First-principles data

decomposition of surface-bound C$_2$H$_6$ to surface-bound C$_2$H$_5$ and hydrogen adatom on Mo(321) by RPBE//rev-vdW-DF2 -> transition-state level on the energy profile, with the gas-phase reactant as zero 0.83 eV
the reaction Ru(EtCp)2* → Ru(EtCp)* + (EtCp)* on Ru(0001) precovered with 5.0 H per nm², 1.59 nm² cell by RPBE//rev-vdW-DF2 (remark: the search may have missed a lower arrangement of the layer; a lower path, on which other bonds change too, may exist; the path may rise further; only an estimate, as no saddle converged) -> transition-state level on the energy profile, with the gas-phase reactant as zero 2.66 eV